Within r2SCAN's bands fitted to HSE06's (with spin-orbit coupling), MgAg2GeSe4 (I-4) is found to have a HSE06 band gap of the underlying bands, including spin–orbit coupling of 1.52 eV.
Within DFT-r2SCAN, SnSr2S4 (Ama2) is found to have an aa component of the lattice thermal conductivity tensor at 300 K (BTE with r2SCAN force constants) of 0.50 W/(m·K), a phonon thermal conductivity along b at 300 K from r²SCAN Boltzmann transport calculations of 0.46 W/(m·K), a c-axis lattice thermal conductivity at 300 K from the Boltzmann transport equation with r2SCAN of 0.59 W/(m·K), a MFP below which phonons contribute 50% of κ_lat at 300 K (r²SCAN, BTE) of 3.0 nm, an isotopically pure average lattice thermal conductivity at 300 K (r2SCAN, BTE) of 0.52 W/(m·K) and a r2SCAN BTE 4ph share of heat-carrying phonon scattering at T = 300 K of 19.2 %.
Ti3CAs (Cmcm) was studied in DFT-r2SCAN, where its crystallographic density Dx equals 5.60 g/cm3, its energy relative to the most stable decomposition products equals -44 meV/atom, its cohesive energy per atom equals 5.93 eV per atom and its DOS at the Fermi level equals 0.47 per eV per atom.
ordered CuGaSe0.5S1.5 (C2) was studied in DFT-HSE06, where its HSE06 hole complexity factor equals 1.2, its minimum effective mass of holes over all directions at the HSE06 level equals 0.43 m_0, its largest principal hole effective mass (HSE06) equals 1.33 m_0, its HSE06 minimum direct VB1–VB2 splitting near the VBM equals 0.06 eV, its assured hole Fermi surface complexity factor (HSE06) equals 1.2 and its assured HSE06 hole DOS effective mass equals 0.77 m_0.
Within DFT-r2SCAN, the (1 1 0) facet of HfRh2Si (Fm-3m) is found to have a surface energy γ of 1.31 J/m².
Within r2SCAN+rVV10, SnCdCu2Te2S2 (Fmm2) is found to have a bulk elastic modulus of 61 GPa.
Within DFT-HSE06, Cu2ZnSnS4 (I-42m) is found to have a calculated smallest valence-to-conduction band separation at the same k-point of 1.26 eV, a crystallographic density Dx of 4.52 g/cm3 and an energy relative to the most stable decomposition products of -15 meV/atom. In the lab, it shows a density of 4.54 g/cm³ (kesterite, powder, measured density, not X-ray, direct density measurement).
The (1 1 0) facet of zinc blende MgS was studied in r2SCAN+rVV10, where its surface energy γ equals 0.77 J/m².
Within DFT-r2SCAN, the (11-21) facet of AuBaSi (P-6m2) is found to have an E_vac − EF of 2.85 eV.
Mn2InCr3Se8 (R-3m) was studied in DFT-r2SCAN, where its frequency of the lowest-lying optical mode equals 66 cm⁻¹.
The (1 1 0) facet of Zr3GeSi (Cmmm) was studied in DFT-r2SCAN, where its E_vac − EF equals 3.69 eV.
Within r2SCAN+rVV10, without spin-orbit coupling, at 300 K, SnCdAg2SeS3 (Cm) is found to have an electron DOS mass of 0.11 m_0 and a hole density-of-states effective mass of 1.23 m_0.
La6Fe9Al4As (I4/mcm) was studied in DFT-r2SCAN (remark: the magnetic order is undecided), where its net spin moment equals 0.00 μB per atom.
Within DFT-HSE06, AlNaP2S6 (P-31c) is found to have a calculated band gap of 3.61 eV.
ordered AlSb0.25As0.75 (P-43m) was studied in DFT-HSE06, where its calculated band gap equals 1.36 eV.
AgCuHgSiS4 (I-4) was studied in r2SCAN+rVV10, where its formation energy equals -0.46 eV per atom.